Calculated properties

| crystal | system | method | remark | result |
|---|---|---|---|---|
| hydroxylated m-HfO2(001) with 7.6 bridging OH per nm² | reaction O-H* + O-AlMe2* → (O)2AlMe* + CH4 (later ligand exchange; following O-H* + AlMe3 → O-AlMe2* + CH4; the grafted Al is bonded to two O and one OH of the surface), slab area 1.06 nm² per cell | RPBE//r2SCAN+rVV10 | not checked against measurements | E_rxn to the separated products, at the best site found -1.63 eV |
| CuCl(110) facet | ligand transfer Cl* + Al(CH3)3 → CH3* + AlCl(CH3)2, which hands CH3 to a top Cu atom (originally bonded to 3 Cl), 1.60 nm^2 surface supercell | r2SCAN+rVV10 | not checked against measurements; the product has a lower form; the whole slab distorted, so it may not be the real surface | energy of the separated products relative to the separated reactants 0.65 eV |
| H2O* → OH* + H* on Mo(110) precovered with 3.6 PF3/nm² | cell cross-section 1.12 nm^2 | optB88-vdW//rev-vdW-DF2 | not checked against measurements | ΔrE for separately adsorbed species -1.22 eV |
| reaction Ta((CH3)3CN)(N(CH3)2)2(NH)* + H* → Ta((CH3)3CN)(N(CH3)2)(NH)* + HN(CH3)2* on N-terminated ε-TaN(10-11) | - | rev-vdW-DF2 | this method puts whole depositions too far uphill | ΔrE for separately adsorbed species -0.42 eV |
| α-cristobalite SiO2(101) with 4.9 single silanols per nm² | reaction Sn-O-H* + SiH3(NiPr2) → Sn-O-SiH3* + HNiPr2 (next cycle's ligand exchange; following O-H* + SnCl4 → O-SnCl3* + HCl and then O-SnCl3* + H2O → O-SnCl2(OH)* + HCl and then O-SnCl2(OH)* + H2O → O-SnCl(OH)2* + HCl and then O-SnCl(OH)2* + H2O → O-Sn(OH)3* + HCl; the grafted Sn is bonded to one O and one OH of the surface), 1.63 nm² cell | r2SCAN+rVV10 | not checked against measurements; other bonds change too; the starting surface has a lower form | E_rxn (non-interacting reactants to non-interacting products) -1.18 eV; energy of the adsorbed products relative to the separated reactants, prior to desorption -2.05 eV; desorption energy of the gas-phase product 0.87 eV |
| Al3O3N with an amorphous structure | reaction Al-O + H2 → Al-H + H-O of one molecule with one Al-O bond, average of 3 typical bonds | PBE0-D3(BJ) on r2SCAN+rVV10 geometries | the same calculation in r2SCAN+rVV10 missed its lab check on reaction energies; a learned potential made the glass; the search is unsure in glasses with a metal; at some sites the attacked bond doesn't fully break | E(product) − E(empty glass) − E(free molecule) 1.90 eV |
| a-SiOₓ (x = 1.75, Si40O70 model) | reaction Si-Si + HBr → Si-Br + H-Si of one molecule with one Si-Si bond, at one representative 2.35 Å bond, attacked Si coordinated to 3 O and 1 Si, leaving Si coordinated to 3 O and 1 Si at 106°, 109° and 117° to that bond | PBE0-D3(BJ) on r2SCAN+rVV10 geometries | the same calculation in r2SCAN+rVV10 missed its lab check on reaction energies; the glass is a bond-switching model; other bonds change too | E(product) − E(empty glass) − E(free molecule) 0.99 eV |
| reaction Hf(N(CH3)2)3(NH)* → Hf(N(CH3)2)2(NH)* + N(CH3)2* on Hf/N-terminated HfN(100) | - | r2SCAN+rVV10//rev-vdW-DF2 | this method puts whole depositions too far uphill | ΔrE for separately adsorbed species 0.40 eV |
| the reaction SiIN(C(CH3)(NCH3))(CH3)* → SiN(C(CH3)(NCH3))(CH3)* + I* on Ni/Si-terminated NiSi(010) (axes b < a < c) | - | optB88-vdW//rev-vdW-DF2 | not checked against measurements | ΔrE for separately adsorbed species -0.14 eV |
| surface reaction Al(CH3)2Cl2(ads) + NiCl(ads) → Al(CH3)Cl2(ads) + Ni(CH3)Cl(ads) on Al-terminated Ni2Al3(10-11) | - | optB88-vdW//rev-vdW-DF2 | this method puts whole depositions too far uphill | ΔrE for separately adsorbed species -0.36 eV |
| fluorinated anatase TiO2(101) carrying 5.2 on-top (terminal) and 5.2 bridging F per square nanometre | etch step *TiF + *O + HF(g) + H2O(g) → *TiF-F + *O-H + H2O(g), where F is shared with Ti (HF splitting its H-F bond over TiF and O, with H2O as the proton's relay), at a site with one Ti that starts bonded to O at 1.86, O at 1.93, O at 1.93, O at 1.96, O at 2.00 and F at 1.98 Å, 1.16 nm² cell | rev-vdW-DF2//r2SCAN+rVV10 | not checked against measurements; an adsorbed atom ends beneath the surface | E(separated products) − E(separated reactants) at the best site found 0.45 eV |
| surface reaction MoOCl4(ads) + SiCl3(ads) → MoOCl3(ads) + SiCl4(ads) on Si-terminated Mo5Si3(110) | - | r2SCAN+rVV10//rev-vdW-DF2 | this method puts whole depositions too far uphill; a bond is so stretched that an adsorbate may be little more than its pieces | ΔrE for separately adsorbed species 0.34 eV |